With DFT-r2SCAN, we obtain for SrLaNi₁₀ (space group Pmmm, no. 47) an average Bader volume per Sr atom of 16.1 Å^3, an average Bader volume per La atom of 19.1 Å^3 and an average Bader volume per Ni atom of 13.4 Å^3.